Computed values

An ordered monolayer of the phosphonic acid C18H39O3P (R-PO(OH)2 → RPO3H* + H*, R = octadecyl, H* on a surface anion) on clean AlN(10-10) surface (3.24 molecules per nm², 1 per cell) was studied in BEEF-vdW on rev-vdW-DF2 geometries (remark: not checked against measurements; protons moved, so the layer isn't quite the equation's product), where its reaction energy per molecule (from the uncoated surface and the gas, negative if favourable) equals -7.36 eV.
Within rev-vdW-DF2, an ordered monolayer of the phosphonic acid C6H7O3P (R-PO(OH)2 → RPO3H* + H*, R = phenyl, H* on a surface anion) on bare tetragonal SrTiO3(001), TiO2-ended (3.3 molecules per nm², 1 per cell) (remark: not checked against measurements) is found to have a reaction energy per molecule (from the uncoated surface and the gas, negative if favourable) of -3.33 eV and a reaction energy per area (from the uncoated surface and the gas, negative if favourable) of -11.0 eV/nm².
An ordered monolayer of the carboxylic acid C13H23F3O2 (R-COOH → RCOO* + ½ H2, R = 12,12,12-trifluorododecyl) on bare Pt(111) substrate (4.28 molecules per nm², 2 per cell) was studied in optB88-vdW on rev-vdW-DF2 geometries (remark: not checked against measurements), where its reaction energy per molecule (from the uncoated surface and the gas, negative if favourable) equals -1.70 eV.
Within r²SCAN+rVV10 on rev-vdW-DF2 geometries, an ordered monolayer of the phosphonic acid C12H11O3P (R-PO(OH)2 → RPO3H* + H*, R = biphenyl-4-yl, H* on a surface anion) on rutile TiO2, clean (110) surface (2.61 molecules per nm², 1 per cell) (remark: not checked against measurements; sensitive to the slab's thickness) is found to have a reaction energy per molecule (from the uncoated surface and the gas, negative if favourable) of -3.48 eV.
An ordered monolayer of the sulfonic acid C8H18O3S (R-SO3H → RSO3* + H*, R = octyl, H* on a surface anion) on clean RuO2(110) surface (3.4 molecules per nm², 2 per cell) was studied in BEEF-vdW on rev-vdW-DF2 geometries (remark: not checked against measurements; r2SCAN+rVV10's magnetism here may be an artefact; without spin, though the layer may be magnetic), where its reaction energy per molecule (from the uncoated surface and the gas, negative if favourable) equals -2.51 eV.
An ordered monolayer of the carboxylic acid C11H5F17O2 (R-COOH → RCOO* + ½ H2, R = 1H,1H,2H,2H-perfluorodecyl) on bare WC(0001), ending in W (3.42 molecules per nm², 1 per cell) was studied in BEEF-vdW on rev-vdW-DF2 geometries (remark: not checked against measurements; a carboxylate has bent over, and binds through its carbon too), where its reaction energy per molecule (from the uncoated surface and the gas, negative if favourable) equals -2.03 eV.
An ordered monolayer of the alcohol C12H26O (R-OH → RO* + H*, R = dodecyl, H* on a surface anion) on clean MgO(100) surface (3.25 molecules per nm², 2 per cell) was studied in rev-vdW-DF2 (remark: not checked against measurements; protons moved, so the layer isn't quite the equation's product), where its reaction energy per molecule (from the uncoated surface and the gas, negative if favourable) equals -1.62 eV and its reaction energy per area (from the uncoated surface and the gas, negative if favourable) equals -5.2 eV/nm².
An ordered monolayer of the carboxylic acid C9H18O2 (R-COOH → RCOO* + H*, R = octyl, H* on a surface anion) on pristine (0001) surface of hexagonal La2O3 (2.99 molecules per nm², 2 per cell) was studied in r²SCAN+rVV10 on rev-vdW-DF2 geometries (remark: not checked against measurements; includes a rearrangement of the surface), where its reaction energy per molecule (from the uncoated surface and the gas, negative if favourable) equals -2.61 eV.